B2NP in No. 156 by GGA-PBEsol => average volume per atom 8.7 A^3/atom
Ge3Hf3N8 in No. 166 by SevenNet-0 (machine-learned potential) => average volume per atom 11.8 A^3/atom
AgNaSiTe4Zn in No. 82 by HSEsol => average volume per atom 30.5 A^3/atom
BaPtSn2Tl in No. 44 by HSE => average volume per atom 27.6 A^3/atom